Relaxed structures from a DFT study of a Ga dangling bond (backed by three As) near the interface of Al2O3 on In0.5Ga0.5As(110)

They can include metastable forms and reference structures, such as a clean host or a free molecule. Learned potentials proposed many of the starting structures, and made any amorphous part.

A reaction's end (Al60As54Ga30H5In24O90, charge -1), relaxed in HSE06:
263
Lattice="11.849 0 0 0 12.4576 0 0.4713 -0.3127 30.4117" pbc="T T T"
As 1.64 4.106 0.166
As 1.627 8.205 0.202
As 7.368 8.257 0.183
As 1.626 12.404 0.325
As 7.823 4.139 0.439
Ga 3.094 6.162 0.499
Ga 9.085 1.907 0.642
Ga 8.911 6.454 0.661
Ga 8.953 10.03 0.715
Ga 2.731 10.27 0.85
As 7.754 12.277 0.826
Ga 2.743 2.066 0.884
H 8.569 12.289 2.106
In 0.226 4.101 2.377
In 6.119 4.132 2.503
In 0.28 8.191 2.451
In 6.069 8.181 2.473
In 0.172 12.328 2.512
As 10.492 2.002 2.636
As 4.461 2.083 2.626
As 4.446 6.134 2.586
As 10.445 6.173 2.562
As 4.416 10.223 2.63
As 10.453 10.213 2.642
In 5.848 12.366 2.699
As 1.691 4.071 4.59
As 7.658 4.055 4.623
Ga 9.033 6.138 4.637
As 1.739 8.172 4.631
As 7.625 8.192 4.596
As 1.724 12.349 4.641
Ga 3.066 2.005 4.704
Ga 9.003 1.968 4.658
Ga 3.13 6.107 4.668
Ga 3.074 10.26 4.721
Ga 8.993 10.263 4.66
As 7.598 12.351 4.673
As 10.365 1.948 6.729
In 0.108 4.032 6.685
In 6.06 4.028 6.72
As 4.459 6.095 6.737
As 10.366 6.108 6.718
In 0.109 8.183 6.682
In 6.05 8.174 6.706
As 10.366 10.266 6.71
In 0.12 12.338 6.717
As 4.44 1.965 6.763
As 4.459 10.256 6.761
In 6.039 12.346 6.785
Ga 3.043 1.949 8.832
Ga 9.009 1.938 8.825
As 1.672 4.019 8.79
As 7.638 4.009 8.808
Ga 3.054 6.091 8.782
Ga 9.003 6.093 8.807
As 1.688 8.171 8.767
As 7.639 8.17 8.786
Ga 3.067 10.243 8.824
Ga 9.001 10.254 8.785
As 1.69 12.319 8.81
As 7.63 12.328 8.847
As 4.449 6.074 10.811
As 10.346 10.24 10.846
As 4.399 1.925 10.903
As 10.349 1.92 10.913
In 6.012 3.978 10.876
In 11.952 3.992 10.908
As 10.357 6.074 10.882
In 6.031 8.155 10.867
In 11.953 8.164 10.863
As 4.442 10.227 10.876
In 6.002 12.324 10.917
In 11.966 12.308 10.919
Ga 8.917 6.031 12.922
Ga 3.095 6.076 12.871
As 1.735 8.156 12.899
Ga 8.885 10.262 12.855
As 7.528 -0.133 13.025
Ga 3.084 1.902 13.035
Ga 8.95 1.9 12.992
As 1.74 3.998 12.957
As 7.546 3.969 12.989
As 7.585 8.128 12.961
Ga 3.153 10.217 13.012
As 1.738 12.266 12.98
In 11.827 8.158 14.837
As 10.272 10.218 14.835
As 10.331 6.023 14.93
As 10.473 1.925 14.961
In 12.003 4.011 15.04
As 4.345 6.074 14.982
In 11.912 12.23 14.999
In 5.95 3.991 15.106
In 5.981 8.135 15.062
As 4.432 10.211 15.136
As 4.433 1.886 15.157
In 6.152 12.285 15.323
Ga 2.508 6.299 16.664
As 7.874 3.819 16.95
Ga 8.957 10.233 16.916
Ga 2.775 1.9 17.028
Ga 8.987 6.01 17.006
As 1.758 12.125 16.977
As 1.023 8.126 17.122
Ga 9.526 1.794 17.245
As 7.58 8.055 17.174
Ga 2.961 9.733 17.219
As 1.455 4.107 17.317
As 7.828 -0.056 17.396
H 4.552 11.633 17.864
H 5.231 11.917 18.027
O 3.535 6.627 18.229
H 7.113 3.876 18.257
O 10.361 9.99 18.292
O 10.708 2.803 18.444
O 9.933 5.535 18.831
O 3.389 1.49 18.925
O 10.477 0.466 19.046
Al 11.284 4.41 19.049
O 4.977 4.123 19.121
Al 11.021 11.344 19.201
Al 2.108 0.151 19.316
Al 3.831 8.062 19.266
Al 3.828 5.396 19.406
Al 7.053 8.501 19.619
O 5.271 9.124 19.571
Al 9.754 9.132 19.735
O 8.08 9.917 19.688
O 0.808 11.187 19.785
Al 11.147 1.819 19.939
O 8.773 7.695 19.857
Al 4.007 2.761 19.974
O 6.315 11.624 20.128
O 2.799 4.178 20.222
Al 8.992 6.063 20.235
O 1.096 1.39 20.265
O 2.276 8.36 20.326
O 3.238 11.325 20.279
O 5.943 2.367 20.439
Al 6.23 4.086 20.375
O 0.68 5.724 20.422
O 4.565 6.689 20.371
Al 4.899 10.66 20.356
O 7.344 5.433 20.513
Al 1.944 10.102 20.511
O 10.927 3.615 20.71
O 11.267 8.55 20.7
Al 6.342 0.745 20.784
O 10.092 10.767 20.77
Al 8.121 11.249 20.762
Al 0.796 7.42 20.864
O 8.072 0.586 21.117
O 6.745 8.004 21.405
Al 1.661 4.669 21.473
Al 5.883 6.433 21.532
O 10.683 1.23 21.691
O 3.545 2.205 21.662
Al 1.857 1.832 21.777
O 5.388 4.613 21.855
O 9.831 5.968 21.853
Al 11.213 9.983 21.965
O 5.253 0.476 22.09
O 1.218 9.993 22.141
O 5.003 10.241 22.133
Al 9.036 1.46 22.237
Al 10.232 4.244 22.213
O 7.776 10.54 22.405
O 1.144 3.249 22.503
O 8.767 3.19 22.612
Al 6.48 9.302 22.55
O 2.614 5.489 22.712
O 0.576 7.121 22.703
Al 11.488 0.461 23.048
O 1.431 0.554 22.956
Al 4.82 2.033 22.974
Al 10.64 7.204 22.968
O 5.162 6.674 23.121
O 10.445 8.93 23.194
Al 4.776 11.665 23.245
Al 4.314 5.098 23.301
O 11.064 11.285 23.295
O 8.952 0.489 23.718
O 11.144 4.424 23.701
Al 1.971 9.721 23.704
O 2.89 8.24 23.848
O 6.463 2.039 23.878
Al 1.96 6.68 23.893
Al 7.968 11.438 23.949
O 4.291 3.481 24.021
Al 7.627 3.358 24.102
O 3.202 10.968 24.128
O 4.104 0.803 24.159
O 6.155 8.774 24.183
O 6.271 11.756 24.205
Al 0.48 3.039 24.273
O 11.198 1.601 24.358
Al 4.531 7.703 24.386
Al 2.364 0.606 24.475
O 10.134 6.748 24.596
Al 10.734 10.089 24.593
O 6.951 4.802 24.654
O 2.074 2.283 24.948
O 3.615 6.076 24.892
O 0.714 9.747 24.914
O 8.882 10.338 24.959
Al 6.043 0.767 25.239
Al 9.533 1.334 25.218
Al 11.247 5.381 25.233
O 8.841 2.967 25.347
O 0.918 6.44 25.379
Al 3.709 2.834 25.546
O 12.103 3.885 25.833
Al 6.562 8.539 25.895
O 2.068 -0.146 26.037
O 7.73 0.538 25.955
Al 3.318 11.063 25.965
O 7.538 7.046 26.07
Al 9.288 7.066 26.128
O 4.83 8.21 26.113
O 5.024 1.845 26.326
Al 6.863 5.347 26.285
O 4.918 11.47 26.318
O 10.784 10.346 26.376
Al 3.796 5.657 26.616
O 3.008 4.03 26.713
O 10.216 5.687 26.737
O 2.526 9.749 26.827
Al 0.665 9.981 26.764
Al 8.994 10.132 26.775
O 10.106 1.457 26.868
O 7.149 9.847 26.918
Al 8.993 3.081 27.149
O 5.382 5.478 27.067
Al 1.196 6.851 27.124
Al 1.337 3.704 27.217
O 9.462 8.399 27.264
O 2.911 7.001 27.419
O 7.736 4.333 27.481
Al 3.751 8.603 27.5
O 12.164 8.307 27.575
Al 7.922 0.373 27.712
Al 5.76 10.755 27.683
Al 1.769 0.365 27.801
O 0.953 2.019 27.805
O 0.762 5.3 27.931
O 0.51 11.503 27.948
O 9.082 11.505 27.963
Al 4.965 1.238 28.067
Al 11.097 1.895 28.234
O 6.289 -0.097 28.283
O 3.393 0.601 28.262
O 8.063 2.016 28.271
O 10.412 3.544 28.303
Al 10.874 5.243 28.321
O 4.759 9.591 28.481
Al 10.673 8.277 28.599
Al 6.967 3.338 28.849
Al 10.731 11.511 28.764
O 5.449 2.591 29.008
O 10.521 6.628 29.33
O 10.705 0.739 29.487
O 10.584 9.838 29.467
H 4.634 5.856 29.756
